Calculated properties

Task: estimate the r2SCAN+rVV10 result for a shorted metal-ferroelectric-metal structure of Pca2_1 Hf0.5Zr0.5O2(001) with W(110) as top and bottom electrodes (8 cation planes thick, ordered alloy, bcc W strained to fit the film, abrupt single-domain model, polarization counted from cubic fluorite, with 1/2 H added for each outermost cation at its top interface, polarized away from the top interface, at the interface that the polarization points away from) (remark: not checked against measurements).
Answer: areal density of contacts from the film's H to the electrode's W 7.6 per nm², shortest length of contacts from the film's H to the electrode's W 1.80 Å, mean length of contacts from the film's H to the electrode's W 1.95 Å, areal density of contacts from the film's O to the electrode's W 17.7 per nm², shortest length of contacts from the film's O to the electrode's W 2.07 Å and mean length of contacts from the film's O to the electrode's W 2.18 Å